Simulation summary

Ba₆Ga₂O₈(O₂) (I4/m) / DFT (r2SCAN) / incompressibility: 70 GPa
NaBeSb (P6₃/mmc) / r²SCAN+rVV10 / incompressibility: 38 GPa
cubic CdMn₇O₁₂ / DFT (r2SCAN) / incompressibility: 216 GPa
CuAlGeTe₄ (I4̄) / DFT (r2SCAN) / incompressibility: 36 GPa
ZrSnO₄ (Cmmm) / DFT-PBEsol / incompressibility: 199 GPa
Ti3Ta2C4 (P-3m1) / DFT (r2SCAN) / incompressibility: 261 GPa
SrRhBi (P2₁/c) / r²SCAN+rVV10 / incompressibility: 55 GPa
Sc₅Ir₃ (P6₃/mcm) / DFT (r2SCAN) / incompressibility: 115 GPa
Li4Sn3 (Immm) / DFT (r2SCAN) / incompressibility: 37 GPa
Bi₂GeS₄ (R3̄m) / r²SCAN+rVV10 / incompressibility: 40 GPa
pilsenite (Bi4Te3) (R-3m) / DFT (LDA) / incompressibility: 45 GPa
Mo3NiB3 (Cmcm) / DFT (r2SCAN) / incompressibility: 319 GPa
CsNa₂BN₂ (I4/mmm) / DFT (r2SCAN) / incompressibility: 45 GPa
Ba4OF6 (P42/nmc) / DFT (r2SCAN) / incompressibility: 57 GPa
Mn2Fe3Al4 (P1) / DFT (r2SCAN) / incompressibility: 118 GPa
Zr2CAs (P63/mmc) / DFT-PBEsol / incompressibility: 174 GPa